Computed values

Compound  Symmetry  System  Theory  Remark  Result
trigonal In5AlSb6  P3m1  V_{Sb}^{×} (site 2 of 6), 36-atom cell, from the pure elements  r2SCAN+rVV10  doubtful  defect formation energy 2.46 eV
monoclinic TlFeSe2  C2/m  (100) surface plane, 5.1 Å film  HSE06  doubtful  EA 4.47 eV